Simulation summary

1. MgCd3Se4 (magnesium cadmium selenide) in Amm2, -1.5% [100] uniaxial strain: PBE maximum first-shell Cd–neighbour separation r_max 2.689 Å, mean transverse strain ε_trans 0.509 %
2. ZnCdSSe in Pm, -1% [010] uniaxial strain: r2SCAN maximum first-shell Cd–neighbour separation r_max 2.636 Å, mean transverse strain ε_trans 0.312 %
3. MgCd2Zn3O6 (magnesium cadmium zinc oxide) in Cm, +1.5% [001] uniaxial strain: PBEsol maximum first-shell Cd–neighbour separation r_max 2.194 Å, mean transverse strain ε_trans -0.609 %
4. MgCdZn2S4 in Pm, +1.5% biaxial strain in the (001) plane: PBE maximum first-shell Cd–neighbour separation r_max 2.564 Å, out-of-plane strain normal to (001) -1.171 %
5. Mg2Cd2S3Se in Cmmm, biaxially strained by -2% in the (010) plane: PBE maximum first-shell Cd–neighbour separation r_max 2.791 Å, out-of-plane strain normal to (010) 1.549 %